At the GGA-PBEsol level, the band of the rock of CH3 bonded to C (mixed with the N-C stretch of CH2 bonded to C and N; the 2nd highest in wavenumber of 3 such; 3 modes per cell) at the reacting site after the step O-H* + Hf(NEtMe)4 → O-Hf(NEtMe)3* + HNEtMe on 2×1-reconstructed (100) face of silicon with each row consisting of identically oriented OH–Si–Si–H dimers (cell area 1.2 nm²) (remark: not checked against measurements; the product may have lower forms; rough, from few k-points) shows an infrared intensity per cell, sum of the two in-plane polarizations of 170 km/mol.

According to rev-vdW-DF2, the band of the antisymmetric Si-O stretch of O bonded to two Si (mixed with the rock of CH3 bonded to N; one mode per cell) at the reacting site after the step O-H* + SiMe3(NMe2) → O-SiMe2(NMe2)* + CH4 on amorphous SiO2 with 4.1 OH per nm² (1.5 nm² cell) (remark: not checked against measurements; one small patch, and a learned potential made the glass; the product may have lower forms) has a surface-normal component of the infrared intensity per cell of 240 km/mol.

According to GGA-PBEsol, the band of the O-H stretch of OH bonded to Hf (one mode per cell) on OH-terminated amorphous HfO2 (6.7 OH nm⁻²) (cell area 1.2 nm²) (remark: not checked against measurements; one small patch, and a learned potential made the glass; rough, from few k-points) has an infrared intensity per cell, sum of the two in-plane polarizations of 8.6 km/mol.

At the HSE06-D3(BJ) level, the band of the O-H stretch of hydrogen-bonded OH bonded to two Al (the 2nd highest in wavenumber of 3 such; one mode per cell) at the reacting site after the step O-H* + SiMe3Cl → O-SiMe3* + HCl on hydroxylated α-Al2O3(0001) slab bearing 15.3 bridging OH per square nanometer of surface (cell area 1.4 nm²) (remark: not checked against measurements; the product may have lower forms) shows a surface-normal component of the infrared intensity per cell of 0.8 km/mol.

According to GGA-PBEsol, the band of the bend of NH bonded to three Al (2 modes per cell) at the reacting site after the step N2H4(g) → N2H3* + H* (at two bonded surface atoms (bare Al and bare N)) on clean AlN(10-10) (1.2 nm² cell) (remark: not checked against measurements; the product may have lower forms) has a surface-normal component of the infrared intensity per cell of 8.1 km/mol.

According to r²SCAN+rVV10, the band of the Hf-N stretch of N bonded to two C and Hf (mixed with the torsion of CH3 bonded to N; one mode per cell) at the reacting site after the step N-H* + HfCp(NMe2)3 → N-Hf(C5H5)(NMe2)2* + HNMe2 on β-Si3N4(0001) with 6.0 NH2 and 6.0 NH per nm² (1.5 nm² cell) (remark: not checked against measurements; the product may have lower forms; less sure, as it couples to atoms that were held) has a surface-normal component of the infrared intensity per cell of 0.0 km/mol.

At the GGA-PBEsol level, the band of the Ge-O stretch of OH bonded to Ge (4 modes per cell) on 2×1-reconstructed (100) face of germanium with each row consisting of identically oriented OH–Ge–Ge–H dimers (cell area 1.3 nm²) (remark: not checked against measurements) shows a surface-normal component of the infrared intensity per cell of 94 km/mol.

According to rev-vdW-DF2, the band of the rock of CH2 bonded to C and three Ru (one mode per cell) at the reacting site before the step Et* + H* → C2H6 (earlier: C2H6 dissociates at a bond to H) on bare Ru(0001) (1.0 nm² cell) (remark: not checked against measurements) has a surface-normal component of the infrared intensity per cell of 0.2 km/mol.